HSE06 predicts that an In(Tl) center (site 2 of 2) in orthorhombic AuTlSb [Pna2_1, no. 33] (1 in 8) has a density of states within about 0.4 eV of the Fermi energy of 0.226 states/eV per atom. HSE06 gives a Rb(Ba) center in tetragonal BaAg2Sn2 [I4/mmm, no. 139] (1 in 5) a density of states within about 0.4 eV of the Fermi energy of 0.360 states/eV per atom. r2SCAN+rVV10 predicts that a Pd(Co) center (next to 1 Fe, 4 Sb and 3 Sc) in orthorhombic ScFeCo2Sb2 [Pmn2_1, no. 31] (1 in 8) has a density of states within about 0.4 eV of the Fermi energy of 0.451 states/eV per atom, a spin polarization around the Fermi energy of 37.82 %, a total spin magnetic moment of the cell of 13.06 μ_B and a highest spin magnetic moment among all atomic sites of 3.155 μ_B. PBEsol gives a V(Si)[0] center (site 6 of 6) in trigonal SnSi3C2Ge2 [P3m1, no. 156] (48-atom cell) a density of states within about 0.4 eV of the Fermi energy of 0.148 states/eV per atom. r2SCAN predicts that triclinic SrAg9Zn3 [P-1, no. 2] has a density of states within about 0.4 eV of the Fermi energy of 0.320 states/eV per atom. rSCAN predicts that orthorhombic Cu2CdGeSe2Te2 [Fmm2, no. 42] has a density of states within about 0.4 eV of the Fermi energy of 0.097 states/eV per atom. r2SCAN gives a zinc dopant on a boron site (next to 3 N) in B₅N₄As [Imm2] (x_Zn = 10%) a density of states within about 0.4 eV of the Fermi energy of 0.022 states/eV per atom. r2SCAN+SOC predicts that rhombohedral Sc3Pd2 [R-3, no. 148] has a density of states within about 0.4 eV of the Fermi energy of 1.012 states/eV per atom. r2SCAN gives monoclinic Nb2MoAl9 [C2/m, no. 12] (remark: doubtful: a reported test of magnetic order or of stability may not show what is said of it) a density of states within about 0.4 eV of the Fermi energy of 0.184 states/eV per atom and a highest spin magnetic moment among all atomic sites of 0.505 μ_B. PBEsol gives a Sc(La)[0] center in tetragonal Mg6LaSc [P4/mmm, no. 123] (32-atom cell) a density of states within about 0.4 eV of the Fermi energy of 0.570 states/eV per atom. r2SCAN gives an Al(Ge) center (next to 4 Co, 1 Pd and 4 Pt) in tetragonal PdPtCo2Ge2 [P4mm, no. 99] (1 in 8) a density of states within about 0.4 eV of the Fermi energy of 0.496 states/eV per atom, a spin polarization around the Fermi energy of -60.67 %, a total spin magnetic moment of the cell of 8.132 μ_B and a highest spin magnetic moment among all atomic sites of 1.424 μ_B. HSE06 gives rhombohedral Sc2Ru3Ni [R-3m, no. 166] a density of states within about 0.4 eV of the Fermi energy of 0.442 states/eV per atom.